Computed values

Formula & System & Functional & Remark & Thermochemical threshold E$_{th}$(0 K) [eV] \\
\hline
gas-phase dissociative electron attachment e⁻ + tBuCHO → (CH3)3CCO + H⁻ & parent molecule: 2,2-dimethylpropanal & ωB97M-V//ωB97X-D3(BJ) & not checked against measurements & 3.00 \\
O$_{2}$CH⁻ + Rh(O$_{2}$CH) fragmentation channel in DEA to gaseous Rh(O$_{2}$CH)$_{2}$ & - & r2SCAN-D4//ωB97X-D3(BJ) & not checked against measurements & 0.75 \\
electron-induced cleavage of a free LaBr$_{2}$(NH$_{2}$) molecule into neutral LaBr$_{2}$, the NH$_{2}$⁺ fragment ion and 2 outgoing electrons & - & CCSD(T)//ωB97X-D3(BJ) & not checked against measurements & 15.40 \\
gas-phase dissociative electron attachment e⁻ + BMe(OiPr) → BMe + OiPr⁻ & - & PBE0-D3(BJ)//ωB97X-D3(BJ) & not checked against measurements & 3.27 \\
gas-phase dissociative ionization e⁻ + LaCl2(NMe2) → LaCl(NMe2)⁺ + Cl + 2 e⁻ & - & ωB97M-V//ωB97X-D3(BJ) & not checked against measurements & 10.52 \\
gas-phase dissociative ionization e⁻ + SiMe(OSiH3) → Si(OSiH3) + CH3⁺ + 2 e⁻ & - & CCSD(T)//ωB97X-D3(BJ) & not checked against measurements & 12.96 \\
gas-phase I⁺ formation via e⁻ + ReI → Re + I⁺ + 2e⁻ & - & PBE0-D3(BJ)//ωB97X-D3(BJ) & not checked against measurements; includes a large, rough spin-orbit shift; a ground state's spin is unsure & 12.67 \\
the gas-phase dissociative electron attachment e⁻ + SiF2(OMe) → SiF2⁻ + OCH3 & - & B2GP-PLYP-D3(BJ)//ωB97X-D3(BJ) & not checked against measurements & 2.65 \\
gas-phase O⁺ formation via e⁻ + SeO → Se + O⁺ + 2e⁻ & - & CCSD(T)//ωB97X-D3(BJ) & not checked against measurements & 17.79 \\
SH⁻ + V(SH) fragmentation channel in DEA to gaseous V(SH)$_{2}$ & - & PBE0-D3(BJ)//ωB97X-D3(BJ) & not checked against measurements & 1.12 \\
gas-phase dissociative ionization e⁻ + TeCl(OEt) → Te(OEt) + Cl⁺ + 2 e⁻ & - & r2SCAN-D4//ωB97X-D3(BJ) & not checked against measurements & 15.80 \\
dissociative attachment of a free electron to an isolated ZrF molecule to form Zr⁻ and F & - & B2GP-PLYP-D3(BJ)//ωB97X-D3(BJ) & not checked against measurements; a ground state's spin is unsure; spin-contaminated; an atom's spin-orbit lowering may be too small & 6.11 \\
the gas-phase dissociative electron attachment e⁻ + AlH(NEt2) → AlH⁻ + NEt2 & - & B2GP-PLYP-D3(BJ)//ωB97X-D3(BJ) & not checked against measurements & 2.38 \\
gas-phase ion-pair formation e⁻ + B(vinyl)2 → B(vinyl)⁺ + C2H3⁻ + e⁻ & - & CCSD(T)//ωB97X-D3(BJ) & not checked against measurements & 11.79 \\
electron-induced dipolar dissociation (DD) of an isolated GeF molecule into Ge⁺ and F⁻ & - & CCSD(T)//ωB97X-D3(BJ) & not checked against measurements & 9.68 \\
BBrI⁻ + Br dissociation channel of electron attachment to an isolated BBr$_{2}$I molecule & - & r2SCAN-D4//ωB97X-D3(BJ) & not checked against measurements & 2.54 \\
BF⁺ formation from gas-phase BFCl (e⁻ + BFCl → BF⁺ + Cl + 2e⁻) & - & CCSD(T)//ωB97X-D3(BJ) & not checked against measurements & 13.81 \\
gas-phase dissociative electron attachment e⁻ + Ta(NtBu)(NEt2)3 → Ta(NEt2)3 + NtBu⁻ & - & r2SCAN-D4//ωB97X-D3(BJ) & not checked against measurements & 5.90 \\
the gas-phase dissociative ionization e⁻ + As(OMe)3 → As(OMe)2 + OCH3⁺ (rearranged) + 2 e⁻ & - & B2GP-PLYP-D3(BJ)//ωB97X-D3(BJ) & not checked against measurements & 10.48 \\
the gas-phase ion-pair formation e⁻ + GaCl2(NEtMe) → GaCl(NEtMe)⁺ + Cl⁻ + e⁻ & - & ωB97M-V//ωB97X-D3(BJ) & not checked against measurements & 7.68 \\
H⁻ production by DEA to gas-phase SiH$_{3}$(SH) with SiH$_{2}$(SH) as the neutral fragment & - & ωB97M-V//ωB97X-D3(BJ) & not checked against measurements & 3.07 \\
dissociative attachment of a free electron to an isolated NiS molecule to form Ni⁻ and S & - & r2SCAN-D4//ωB97X-D3(BJ) & not checked against measurements & 2.93 \\
gas-phase dissociative ionization e⁻ + SiCl3(NEtMe) → SiCl3⁺ + NEtMe + 2 e⁻ & - & ωB97M-V//ωB97X-D3(BJ) & not checked against measurements & 11.95 \\
the gas-phase dissociative ionization e⁻ + AuMe(N2) → AuMe⁺ + N2 + 2 e⁻ & - & PBE0-D3(BJ)//ωB97X-D3(BJ) & not checked against measurements & 9.99 \\
Se(CF$_{3}$)⁻ + H dissociation channel of electron attachment to an isolated SeH(CF$_{3}$) molecule & - & B2GP-PLYP-D3(BJ)//ωB97X-D3(BJ) & not checked against measurements & 0.30 \\
gas-phase ion-pair formation e⁻ + AuCl(CNMe) → Au(CNMe)⁺ + Cl⁻ + e⁻ & CNMe: methyl isocyanide & r2SCAN-D4//ωB97X-D3(BJ) & not checked against measurements & 7.83 \\
O⁻ production by DEA to gas-phase MoO$_{2}$Br$_{2}$ with MoOBr$_{2}$ as the neutral fragment & - & CCSD(T)//ωB97X-D3(BJ) & not checked against measurements; some of this molecule's thresholds have a large triples correction & 4.75 \\
gas-phase dissociative electron attachment e⁻ + SiBr(NMe2)3 → Si(NMe2)3⁻ + Br & - & PBE0-D3(BJ)//ωB97X-D3(BJ) & not checked against measurements & 3.41 \\
gas-phase electron-impact dissociative ionization WCl$_{3}$(NH$_{2}$) + e⁻ → Cl⁺ + WCl$_{2}$(NH$_{2}$) + 2e⁻ & - & PBE0-D3(BJ)//ωB97X-D3(BJ) & not checked against measurements & 16.73 \\
MoOBr$_{3}$⁻ + Br dissociation channel of electron attachment to an isolated MoOBr$_{4}$ molecule & - & ωB97M-V//ωB97X-D3(BJ) & not checked against measurements; unsure, as CCSD(T) disagrees & -2.34 \\
gas-phase electron-impact dissociative ionization e + RhCl2(OH) → RhCl2⁺ + OH + 2e & - & ωB97M-V//ωB97X-D3(BJ) & not checked against measurements; a ground state's spin is unsure & 12.43 \\
InHBr⁻ + H dissociation channel of electron attachment to an isolated InH$_{2}$Br molecule & - & r2SCAN-D4//ωB97X-D3(BJ) & not checked against measurements & 0.64 \\